barium iron tin oxide Ba3FeSn2O9 in P-3m1, 2.5 GPa by r²SCAN → density of states within about 0.4 eV of the Fermi energy 0.103 states/eV per atom, spin polarization near the Fermi level 91.30 %, largest single-site spin moment (m_max) 3.499 Bohr magnetons
CuFeGa2Ir2Ti2 in I-4 by r²SCAN (remark: doubtful: it includes the strain energy of another functional's geometry) → energy per atom referenced to the P-4m2-ordered phase with 100% unlike pairs 51.03 meV atom⁻¹
IrFeZn6 in Pmm2 by HISS (remark: not the ground state) → V/N 13.9 A^3/atom
C18H14O2Se2 in P-1, -1.5% (001) biaxial strain by HSE06+D3 → calculated minimum direct band gap 1.686 eV, ΔE vs. the undeformed cell 0.438 meV atom⁻¹, average in-plane normal stress (+ tensile, − compressive) -0.238 GPa